Calculated properties

With PET-OMat-S (machine-learned potential), we obtain for Co5 Fe7 Mn1 Ni1 (P4mm) an E_form of -0.01 eV atom⁻¹. With PET-OMAD-S (machine-learned potential), we obtain for Ag1 Au1 La4 Pb4 (Cm) a compression modulus of 57 GPa.